Computed values

Ta4Mo2C3 [No. 156], fixed Ta4Cr2C3 cell by PET-OMat-S (machine-learned potential) → B0 332 GPa